First-principles data

r2SCAN+rVV10 run on sodium nickel oxide Na₂NiO₂ (space group Cmc2₁), (131) surface, ISPIN = 1 (remark: may be polar) finished: specific surface energy = 1.21 J/m²
r2SCAN+rVV10 run on barium bismuth arsenide BaBiAs₂ (space group C2/m) finished: volumetric mass density = 6.75 g/cm³, decomposition energy (negative if stable) = 29 meV atom⁻¹, atomization energy per atom = 3.44 eV/atom, density of states at the Fermi energy = 0.11 per eV per atom